At the r2SCAN level, SrRh2Sb (R-3m) shows a formation energy per atom of -0.60 eV/atom.